First-principles data

Formula & Space group & System & Functional & Result \\
\hline
ScTiSnN & P$\bar{6}$m2 & - & PBEsol & electronic density of states near the Fermi level (within about 0.2 eV) 0.495 states/eV per atom; Hill shear modulus 87.85 GPa; Hill-averaged Young's modulus 216.9 GPa; C$_{11}$ 247.6 GPa; C$_{12}$ 83.80 GPa; C$_{13}$ 74.70 GPa \\
Ge2Te3 & R-3m & - & r2SCAN+rVV10 & cell length a 3.992 angstrom; c 29.72 angstrom; density ρ 6.413 g/cc; nearest-neighbor distance averaged over all atoms 2.822 angstrom \\
Ge$_{5}$Si$_{3}$ & Pm & (001) biaxial strain, ε$_{∥}$ = +3.6%, ε$_{⊥}$ = 0 & r2SCAN & nearest-neighbor distance averaged over all atoms 2.439 angstrom; minimum distance from Si to its nearest neighbors 2.416 angstrom; maximum first-shell Si–neighbour separation r$_{max}$ 2.499 angstrom \\
Ge$_{3}$SnSeTe$_{3}$ & P4/mmm & - & PBEsol & Hill shear modulus 38.18 GPa; Hill-averaged Young's modulus 92.76 GPa; C$_{11}$ 102.5 GPa; C$_{12}$ 56.94 GPa; C$_{13}$ 2.91 GPa; C$_{33}$ 157.2 GPa \\